ZrSe5 (Cmcm, No. 63) by rev-vdW-DF2 -> net magnetic moment μ 0.00 μB/atom